gas-phase reaction SiF3(NEt2) → SiHF3 + EtN=CHMe / ωB97M-V//PBE0-D3(BJ) (remark: not checked against measurements) / free energy change ΔG for the reaction at 700 K, 1 bar 23 kJ/mol
gas-phase reaction AlMe2Et → AlHMe2 + C2H4 / ωB97M-V//PBE0-D3(BJ) (remark: not checked against measurements) / free energy change ΔG for the reaction at 700 K, 1 bar 23 kJ/mol
gas-phase reaction [ZnMe(OEt)]2 → 2 ZnMe(OEt) / ωB97M-V//PBE0-D3(BJ) (remark: not checked against measurements) / free energy change ΔG for the reaction at 700 K, 1 bar 27 kJ/mol